At the rVV10 level, a 2D sheet of monoclinic Ta2WS5Se (Cm) (1L) shows a cleavage energy of 0.47 J/m2.

At the HSE06+D3 level, a 2D sheet of rhombohedral LaFAt2 (R3m) (1L) shows a cleavage energy of 0.16 J/m2.

At the rVV10 level, a sheet of SnFBr (P21/m) (2 layers) shows a cleavage energy of 0.44 J/m2.

At the rVV10 level, a sheet of InGaS2Se (Cmc21) (2 layers) shows a cleavage energy of 0.36 J/m2.